DFT results

compound	symmetry	case	method	remark	result
MnFe3Ni8	Fmmm	+3% shear strain between [001] and [010]	PBEsol	-	mean nearest-neighbour distance 2.432 Å; shortest Mn–neighbor distance in the first coordination shell 2.459 Å; longest Mn–neighbour distance in the first coordination sphere 2.564 Å
HfZr$_3$Mo$_2$Si$_4$	Amm2	(001) plane strained biaxially by +2%, remaining dimensions unchanged	r2SCAN	-	mean nearest-neighbour distance 2.586 Å; shortest Si–neighbor distance in the first coordination shell 2.435 Å; longest Si–neighbour distance in the first coordination sphere 2.845 Å
Rb2MoOCl5	I4mm	+2% biaxial strain in the (110) plane, other dimensions held	r2SCAN	-	mean nearest-neighbour distance 2.513 Å; shortest Rb–neighbor distance in the first coordination shell 3.533 Å; longest Rb–neighbour distance in the first coordination sphere 3.632 Å
PS	C2/m	constrained to the AsS lattice	rVV10	-	mean nearest-neighbour distance 2.247 Å; mean bond length between the P site and its 3 nearest neighbours 2.255 Å
K$_2$S$_3$	Cmc2$_1$	uniaxial [100] strain of +2.4%, laterally clamped	PBEsol	-	mean nearest-neighbour distance 2.510 Å; shortest K–neighbor distance in the first coordination shell 3.094 Å; longest K–neighbour distance in the first coordination sphere 3.586 Å
Tl2Li2SeTe	P4mm	on the lattice of K2Li2SeTe	HSE06	-	mean nearest-neighbour distance 2.940 Å; mean radius of the first coordination shell around the thallium site 3.598 Å
alpha′-Ga$_2$S$_3$	Cc	(001) plane strained biaxially by +3.6%, remaining dimensions unchanged	HSE06	-	mean nearest-neighbour distance 2.255 Å; shortest Ga–neighbor distance in the first coordination shell 2.212 Å; longest Ga–neighbour distance in the first coordination sphere 2.366 Å
C$_{12}$H$_{10}$Cl$_2$HgN$_2$O$_4$	P-1	(001) plane strained biaxially by -4.5%, remaining dimensions unchanged	HSE06+D3	-	mean nearest-neighbour distance 1.258 Å; shortest Hg–neighbor distance in the first coordination shell 2.435 Å; longest Hg–neighbour distance in the first coordination sphere 2.832 Å
YHfGe	P4/nmm	constrained to the YTiGe lattice	r2SCAN	-	mean nearest-neighbour distance 2.885 Å; mean bond length between the Hf site and its 8 nearest neighbours 2.862 Å
Ta$_2$RuPt	Cmmm	uniaxial [001] strain of +1.6%, laterally clamped	r2SCAN	-	mean nearest-neighbour distance 2.742 Å; shortest Pt–neighbor distance in the first coordination shell 2.776 Å; longest Pt–neighbour distance in the first coordination sphere 2.946 Å
Si$_3$As$_4$	P-43m	uniaxial [111] strain of -4.5%, laterally clamped	r2SCAN	-	mean nearest-neighbour distance 2.350 Å; shortest As–neighbor distance in the first coordination shell 2.343 Å; longest As–neighbour distance in the first coordination sphere 2.392 Å
Au$_3$Pd	I4/mmm	constrained to the Au$_3$Cu lattice	r2SCAN	-	mean nearest-neighbour distance 2.828 Å; mean bond length between the Pd site and its 12 nearest neighbours 2.837 Å
CrFe$_2$Co	I-4m2	constrained to the CrFe$_2$Rh lattice	PBEsol	doubtful	mean nearest-neighbour distance 2.550 Å; mean bond length between the Co site and its 12 nearest neighbours 2.562 Å
Cu$_3$AgZn$_2$Si$_2$Te$_8$	C2	(010) plane strained biaxially by +1%, remaining dimensions unchanged	r2SCAN	-	mean nearest-neighbour distance 2.593 Å; shortest Cu–neighbor distance in the first coordination shell 2.560 Å; longest Cu–neighbour distance in the first coordination sphere 2.595 Å
hexagonal La2O3	P-3m1	+3% shear strain between [1-100] and [0001]	HSE06	-	mean nearest-neighbour distance 2.426 Å; shortest O–neighbor distance in the first coordination shell 2.358 Å; longest O–neighbour distance in the first coordination sphere 2.784 Å
AlB2-type TaB2	P6/mmm	+3% biaxial strain in the (10-10) plane, other dimensions held	r2SCAN	-	mean nearest-neighbour distance 2.012 Å; shortest Ta–neighbor distance in the first coordination shell 2.470 Å; longest Ta–neighbour distance in the first coordination sphere 2.497 Å
Hg$_4$ZnSeTe$_4$	R3m	uniaxial [0001] strain of +1%, laterally clamped	r2SCAN	-	mean nearest-neighbour distance 2.747 Å; shortest Hg–neighbor distance in the first coordination shell 2.680 Å; longest Hg–neighbour distance in the first coordination sphere 2.856 Å
YCrRh$_6$	P4/mmm	constrained to the YCrPt$_6$ lattice	PBEsol	-	mean nearest-neighbour distance 2.686 Å; mean bond length between the Rh site and its 12 nearest neighbours 2.808 Å
ordered Hg$_{0.5}$Zn$_{0.5}$O	R-3m	(10-10) plane strained biaxially by -2.4%, remaining dimensions unchanged	HSE06	-	mean nearest-neighbour distance 1.977 Å; shortest Hg–neighbor distance in the first coordination shell 1.940 Å; longest Hg–neighbour distance in the first coordination sphere 1.940 Å
TeOBr$_4$	I4/m	constrained to the WOBr$_4$ lattice	r2SCAN+rVV10	-	mean nearest-neighbour distance 2.333 Å; mean bond length between the Te site and its 2 nearest neighbours 1.919 Å
Fe3CoPt2	P2/m	-3.6% biaxial strain in the (010) plane, other dimensions held	PBEsol	-	mean nearest-neighbour distance 2.404 Å; shortest Pt–neighbor distance in the first coordination shell 2.521 Å; longest Pt–neighbour distance in the first coordination sphere 2.910 Å
Ca$_2$Co$_3$NiSi$_4$	C222	constrained to the Yb$_2$Co$_3$NiSi$_4$ lattice	PBEsol	-	mean nearest-neighbour distance 2.375 Å; mean bond length between the Ca site and its 16 nearest neighbours 3.028 Å
Cs4Li3AgTi2Te8	C2	+2% biaxial strain in the (001) plane, other dimensions held	r2SCAN	-	mean nearest-neighbour distance 2.962 Å; shortest Te–neighbor distance in the first coordination shell 2.624 Å; longest Te–neighbour distance in the first coordination sphere 2.844 Å
In$_4$GaAlN$_6$	P3	shear strain of +1.5% between the [11-20] and [1-100] directions	r2SCAN	-	mean nearest-neighbour distance 2.006 Å; shortest Al–neighbor distance in the first coordination shell 1.873 Å; longest Al–neighbour distance in the first coordination sphere 1.942 Å